[HISS] low-density amorphous InGaZnO₄ (mass density 4.75 g/cm³) containing an H_i defect, electron chemical potential at the CBM, ½H₂ as the reservoir (remark: a learned potential made the glass; not checked against measurements; some of its traps are shallow in r2SCAN, and may ionise in a larger cell): std. dev. of formation energy over sites, q = -1 = 0.39 eV